Formula & Space group & Functional & Remark & Highest zone-center phonon frequency [cm⁻¹] \\
\hline
Ta3Te2 & Aem2 & MACE-MPA-0 (machine-learned potential) & without LO-TO splitting & 197 \\
NbGeSiO6 & P2 & MACE-MPA-0 (machine-learned potential) & doubtful: it relaxed to a cell whose proportions differ from the given one's by over 8%; without LO-TO splitting & 933 \\